Computed values

Task: estimate the rSCAN result for the Au-Bi-Sn compound Au2BiSn [P-6m2, hexagonal].
Answer: formation energy from the elements -0.05 eV per atom